Computed values

hybrid DFT (HSE06) gives a LaCuAuGe2(100) slab [I-4m2] (8.5 Å thick film) a work function of 3.95 eV.
DFT-PBEsol predicts that the (11-20) surface of UPt [R-3m] (5.7 Å film) has a work function of 3.66 eV.
DFT (r2SCAN) gives a BaCo2Ge2(100) slab [I4/mmm] (7.9 Å thick film) a work function of 3.07 eV.
HISS predicts that a Mo4Rh5Zn(101) slab [P4/mmm] (10.8 Å thick film) has a work function of 4.15 eV.
DFT (r2SCAN) predicts that a (100) film of Sc2Te (about 8 Å thick, with Al for the outermost Sc) has a work function of 3.50 eV.
DFT (r2SCAN) gives an In4SbSe3(100) slab [I4/mmm] (14.7 Å thick film) a work function of 4.21 eV.
DFT (r2SCAN) predicts that the (11-20) surface of Rh2CoAl [P3m1] (4.0 Å film) has a work function of 4.44 eV.
hybrid DFT (HSE06) gives a (100) thin film of BaMgAu2Zn (thickness ~9 Å, Pd replacing the outermost Au atoms) a work function of 3.21 eV.
hybrid DFT (HSE06) gives a (110) thin film of MgSc3In2 (around 8 Å in thickness) a work function of 4.06 eV.
MS0 predicts that an IrPt2(10-10) slab [P-3m1] (7.2 Å thick film) has a work function of 5.67 eV.
DFT (LDA) gives a MgY2Sc(110) slab [P4/mmm] (12.4 Å thick film) a work function of 3.25 eV.
DFT (r2SCAN) predicts that a (010) film of Au4AgSn (about 13 Å thick (on the ordered crystal's own axes), with Co for the outermost Au) (remark: doubtful) has a work function of 4.66 eV.